Task: estimate the PET-OMat-S (machine-learned potential) result for MoV2Te4 (space group C2/m, monoclinic).
Answer: lowest optical phonon at the zone centre (negative if imaginary) 52.57 cm⁻¹

Q: What does PET-OMat-S (machine-learned potential) give for Mn2Pt3Ni3 (space group Cm, monoclinic) (remark: not the ground state)?
A: The shear modulus (Hill average) is 61.51 GPa, the Young's modulus (Hill average) is 163.9 GPa, the Poisson's ratio (Hill average) is 0.332, the longitudinal speed of sound in a polycrystal is 4.266 km/s, the transverse speed of sound in a polycrystal is 2.139 km/s and the elastic Debye temperature is 300.4 K.

Task: estimate the OFR2 result for Tl2TeCl4Br2 (space group I4/mmm, tetragonal).
Answer: formation energy -0.87 eV per atom

Task: estimate the hybrid DFT (HSE06) result for VNbCo6 (space group P-6m2, hexagonal) (on the lattice of VCrCo6).
Answer: density of states within about 0.2 eV of the Fermi level 0.438 states/eV per atom